First-principles data

Task: estimate the rev-vdW-DF2 result for Ti(N(CH3)2)2Cl2 adsorbed on Al-terminated γ-TiAl(110) precovered with 6.6 H per nm² (simulation cell of 1.37 nm² in the surface plane) (remark: the layer rearranges into a lower form than its reference).
Answer: closest Ti(ads)–Al(surf) contact 2.81 Å, shortest adsorbate-surface Ti-Ti bond length 2.90 Å, closest N(ads)–Al(surf) contact 1.96 Å, closest Cl(ads)–Al(surf) contact 2.40 Å, longest intra-adsorbate Ti-N bond length 2.26 Å and intramolecular C–N bond length of the adsorbed species 1.48 Å

Task: estimate the rev-vdW-DF2 result for TiBr on Al-terminated Al$_{3}$Ti(110) with 5.7 preadsorbed Al(CH$_{3}$) per nm² (simulation cell of 1.4 nm² in the surface plane) (remark: the layer rearranges into a lower form than its reference; the search may have missed a lower arrangement of the layer).
Answer: closest Ti(ads)–Al(surf) contact 2.71 Å and intramolecular Ti–Br bond length of the adsorbed species 2.37 Å